Q: What does r²SCAN shifted to the HSE06 gap give for orthorhombic Y3Si2O8Cl [Pnma]?
A: The refractive index for 589 nm light polarised parallel to the a-axis is 1.80, the b-axis refractive index at 589 nm is 1.81 and the refractive index for 589 nm light polarised parallel to the c-axis is 1.81.

Q: What does r²SCAN+rVV10 shifted to the HSE06 gap give for orthorhombic C5H4NI [Fdd2]?
A: The refractive index for 589 nm light polarised parallel to the a-axis is 1.90, the b-axis refractive index at 589 nm is 1.66 and the refractive index for 589 nm light polarised parallel to the c-axis is 2.22.